PBE gives Zn4S3Se [P3m1, No. 156] (+1% (0001) biaxial strain) a strain along the (0001) plane normal of -0.582 %.

PBEsol predicts that 2H-germanium (+2.4% (0001) biaxial strain) has a strain along the (0001) plane normal of -0.721 %.

PBE gives Ti2Mo2C3Si [P63/mmc, No. 194] (-1.6% (0001) biaxial strain) a strain along the (0001) plane normal of 1.242 %.

PBE gives zinc silicon nitride [R3m, No. 160] (-2% (0001) biaxial strain) a strain along the (0001) plane normal of 0.964 %.

PBE predicts that ZrWMo2N4 [P-3m1, No. 164] (-1.2% (0001) biaxial strain) has a strain along the (0001) plane normal of 0.624 %.

PBE+D3(BJ) predicts that W3MoS8 [P-6m2, No. 187] (-4.5% (0001) biaxial strain) has a strain along the (0001) plane normal of 1.575 %.

PBEsol gives MnNbAs2 [P-3m1, No. 164] (-1% (0001) biaxial strain) a strain along the (0001) plane normal of 1.072 %.

PBE predicts that Ti4CrC5 [R-3m] (-1.5% biaxial strain in the (0001) plane) has a strain along the (0001) plane normal of 0.879 %.